Calculated properties

ErPdAs in F-43m, cubic was studied in PET-OMat-S (machine-learned potential), where its mean atomic volume equals 21.2 A^3/atom.
ScNi4Zn in F-43m was studied in PBEsol+DMFT, where its maximum dynamically screened moment of a d shell in the paramagnetic state equals 0.097 μ_B, its largest instantaneous d-shell magnetic moment equals 0.992 μ_B and its quasiparticle mass renormalisation equals 1.504.
Within DFT-r2SCAN, Mg2CdSnO4 in Imm2 is found to have a calculated VBM–CBM gap of 1.15 eV.
cubic CsTaO3 was studied in rev-vdW-DF2 (remark: doubtful), where its directional harmonic mean hole mass ⟨1/mh*⟩⁻¹ equals 1.443 m0.
MnZn4Cd2 in I4/mmm, tetragonal was studied in PBEsol+SOC (remark: not the ground state), where its density of electronic states g(E) within roughly 0.2 eV on either side of the Fermi level equals 0.603 states/eV per atom, its largest on-site spin moment equals 2.710 μ_B and its largest magnitude of the atomic orbital moment μL equals 0.002 μ_B.
Within HISS, TiNbRh6In4 in Cmmm is found to have a density of electronic states g(E) within roughly 0.4 eV on either side of the Fermi level of 0.383 states/eV per atom.
Within PET-OMat-S (machine-learned potential), Co3PO8 in R-3m (at 20 GPa) is found to have a mean atomic volume of 8.8 A^3/atom.
Within DFT-PBEsol, WO3 in P-42_1m, tetragonal (+1.5% biaxial strain in (110), no Poisson relaxation) (remark: doubtful) is found to have a directional harmonic mean hole mass ⟨1/mh*⟩⁻¹ of 1.712 m0.
Cs3Ag3As2 in R-3m, rhombohedral was studied in DFT-r2SCAN, where its directional harmonic mean hole mass ⟨1/mh*⟩⁻¹ equals 1.023 m0.
When unstrained SiC (phase not stated) is measured, the hole mass is 1 m_e. Within DFT-PBEsol, 8H-SiC (-1.6% isotropic strain within the (11-20) plane) is found to have a directional harmonic mean hole mass ⟨1/mh*⟩⁻¹ of 0.587 m0, a strain energy of 9.972 meV per atom and a mean in-plane stress (negative in compression) of -9.034 GPa.
Sr4Ca4Mg3Ag in P1, triclinic (P = 4 GPa) was studied in DFT-PBEsol (remark: doubtful: the cells may differ in a second way, such as a distortion that only some of them made, so their differences needn't come from the stated change), where its density of electronic states g(E) within roughly 0.4 eV on either side of the Fermi level equals 0.931 states/eV per atom.
Experiment gives SiO2 (P1) a density of 2.281 g/cm³ (α-tridymite, triclinic (pseudo-orthorhombic)). SiO2 in P1 was studied in DFT-PBEsol, where its lattice parameter a equals 4.938 Å, its cell parameter along the b axis equals 7.110 Å, its length of lattice vector c equals 7.120 Å, its density equals 1.927 g/cc, its ⟨dNN⟩ equals 1.622 Å and its smallest separation between any silicon atom and another atom equals 1.611 Å.